Simulation summary

Within GGA-PBE, In2CdTe4 in P1 is found to have a formation enthalpy of -0.4 eV atom⁻¹.
Within GGA-PBE, HfTi4CN4 in R3m (-2% uniaxial strain parallel to [11-20]) is found to have a density of states within about 0.2 eV of the Fermi energy of 0.382 states/eV per atom, a ΔE vs. the undeformed cell of 5.664 meV per atom and a uniaxial stress (tension positive) of -8.912 GPa.